With WC, we obtain for CuFeS2 [P-4m2] (on the lattice of CuAlS2) a magnetization M of 0.96 μB per atom. Calculations on MgZn2O3 [P3m1] (+2.4% uniaxial strain along [11-20]) with GGA-PBEsol yield a strain energy of 2.487 meV/atom and a stress along the uniaxial loading direction (positive for tension) of 2.763 GPa. Calculations on VCrMoMn [P4$_2$/mmc] with rVV10 yield a magnetization M of 0.02 μB per atom. With PET-OMAD-S (machine-learned potential), we obtain for CaLaAuGa [F$\bar{4}$3m] a bulk modulus B of 59 GPa.